Simulation summary

gaseous V(NEtMe)4, name: tetrakis(ethylmethylamido)vanadium by ωB97M-V//ωB97X-D3(BJ) => change in the cation's energy on relaxing from the neutral's geometry -0.92 eV
3C-SiC, Ni(i), zero net charge by GGA-PBEsol => on-site force constant of Ni (in any direction) 13.7 eV/Å²
decomposition of surface-bound Ta(CH3)2Cl2 to surface-bound Ta(CH3)Cl2 and CH3 on aluminum-terminated Al3Ta(110) by harmonic transition-state theory on r2SCAN+rVV10//rev-vdW-DF2 (remark: the same calculation in rev-vdW-DF2 missed its lab check on barriers) => log10 of the forward rate constant in s⁻¹ (200 °C) 6.2, log10 of the forward rate constant in s⁻¹ (300 °C) 7.5, log10 of the forward rate constant in s⁻¹ (400 °C) 8.3, log10 of the backward rate constant in s⁻¹ (300 °C, per site at unit coverages) 8.0
Cu at a Σ = 7 (321)[-111] symmetric tilt boundary in BCC Mo, on a Mo site at a distance of 0.8 Å from the grain boundary plane, 1 solute atom per 0.93 nm² of boundary by r²SCAN (remark: this method missed its lab check) => segregation energy from a substitutional site in bulk Mo (negative if bound) -0.42 eV
O vacancy near the interface of HfO2/SiO2 on the Si(001) substrate, 2.1 Å into the amorphous SiO2 from interface 2, the first interface of SiO2 with HfO2, at a site bonded to 2 Si by HSE (remark: one site in one model; one charge is only metastable; includes a wider rearrangement of the stack; this method missed its lab check; includes rebonding) => mass-weighted displacement ΔQ between the charge states (+2/0) 27.3 amu^½ Å
Cl-terminated Si(100)-(2×1) (one Cl per dimer atom), O atom (in Cl2MoO2; bonded to Mo) of reacted MoO2Cl2 (turned into Cl3MoO2 (with Cl from the slab, on Si)), coverage 0.85 × 10¹⁴ cm⁻² by r2SCAN ΔSCF on r2SCAN+rVV10 geometries (remark: not checked against measurements; other products may be lower; less sure, as electrons probably drifted into a level that the hole pulls down) => core-level O 1s binding-energy shift (relative to O bonded to Mo in gaseous MoO2Cl2) -1.62 eV, final-state (screening) part of the O 1s shift (relative to O bonded to Mo in gaseous MoO2Cl2) -2.46 eV
tetragonal rutile SnO2, P(O) by r²SCAN => Bader charge of the P atom (defect charge +5) 2.34 e, Bader charge of the P atom (defect charge +3) 1.32 e, Bader charge of the P atom (defect charge +1) 0.15 e, Bader charge of the P atom (defect charge 0) -0.58 e
AlNi (Pm-3m), shear plane (123), shear direction [11-1], remaining stresses zero by GGA-PBEsol => true shear stress (at 21% shear strain) 10.5 GPa, true shear stress (at 24.5% shear strain) 11.5 GPa, true shear stress (at 28% shear strain) 11.6 GPa, true shear stress (at 29.8% shear strain) 11.5 GPa, true shear stress (at 31.5% shear strain) 10.9 GPa